Computed values

* GaIr2SbTa2 (No. 122): r2SCAN meta-GGA specific heat at constant volume at 298 K 0.151 J/(g K)
* BaTiN2 (P4/nmm), at 300 K: r2SCAN meta-GGA cubic force at classical thermal amplitudes (% of harmonic) 14, percentage of the inverse lifetime of heat-carrying phonons due to four-phonon collisions 6, percentage of lattice thermal conductivity from wave-like tunnelling 2